At the r²SCAN+rVV10 level, Pd8AuBi2 (C2/m) shows an enthalpy of formation of -0.19 eV/atom.
At the rev-vdW-DF2 level, CaSn4Te5 (I4/mmm) shows an enthalpy of formation of -0.58 eV/atom.
According to r2SCAN meta-GGA, MgAg4In (C2/m, monoclinic) has an enthalpy of formation of -0.11 eV/atom.
At the HSE06 hybrid DFT level, LiTaO3 (Pnma, orthorhombic) shows an enthalpy of formation of -2.69 eV/atom. In experiments on LiTaO3 (hexagonal, R3c), the formation enthalpy is -1419.2 kJ/mol (298 K).
At the HSE06+D3 level, AgCuAl2Te4 (I-4, tetragonal) shows an enthalpy of formation of -0.39 eV/atom.
According to r2SCAN meta-GGA, SrCaAg2 (Pmma) has an enthalpy of formation of -0.29 eV/atom.
According to r2SCAN meta-GGA, CsPd5As3 (Cmcm, orthorhombic) has an enthalpy of formation of -0.46 eV/atom.
At the r2SCAN meta-GGA level, V9Te8 (P1, triclinic) shows an enthalpy of formation of -0.53 eV/atom.
According to r2SCAN meta-GGA, Y4C5 (Pmc21) has an enthalpy of formation of -0.47 eV/atom.
At the r2SCAN meta-GGA level, Fe3Ni6Zn (P21/m) shows an enthalpy of formation of -0.11 eV/atom.
At the r²SCANh level, AgIn2SbTe2 (I-4m2, tetragonal) shows an enthalpy of formation of -0.37 eV/atom.
According to r²SCAN+rVV10, ZnGa4As4S (R3m, rhombohedral) has an enthalpy of formation of -0.52 eV/atom.
At the r2SCAN meta-GGA level, La2Ag2Zn15 (R-3m, rhombohedral) shows an enthalpy of formation of -0.28 eV/atom.
At the r2SCAN meta-GGA level, Zn3WN4 (Pmn21) shows an enthalpy of formation of -0.41 eV/atom.
According to r2SCAN meta-GGA, TlHf5N4 (R-3m, rhombohedral) has an enthalpy of formation of -1.51 eV/atom.
According to r²SCAN+rVV10, Sr5Si2P (I4/mcm, tetragonal) has an enthalpy of formation of -0.71 eV/atom.
According to r2SCAN meta-GGA, MgSeO4 (Cmcm, orthorhombic) (spin polarisation off) has an enthalpy of formation of -1.57 eV/atom. When MgSeO4 (phase not stated) is measured, the formation enthalpy is -968.51 kJ/mol (298 K).
At the r²SCAN+rVV10 level, Ti3Si2 (P4/mbm, tetragonal) shows an enthalpy of formation of -0.81 eV/atom.
According to r2SCAN meta-GGA, V2Cu3Sb4 (P6_3/mmc, hexagonal) has an enthalpy of formation of -0.09 eV/atom.
According to HSE06+D3, AgCuHgGeTe4 (I-4) has an enthalpy of formation of -0.12 eV/atom.
At the HSE06 hybrid DFT level, Sr2Ga6O11 (Pnnm, orthorhombic) shows an enthalpy of formation of -2.22 eV/atom.
At the r²SCAN+U level, CoO2 (C2/m) shows an enthalpy of formation of -0.86 eV/atom.
According to r2SCAN meta-GGA, YCu2O4 (C2/c) has an enthalpy of formation of -1.91 eV/atom.
At the r2SCAN meta-GGA level, ZrAgIn (P-6m2) shows an enthalpy of formation of -0.25 eV/atom.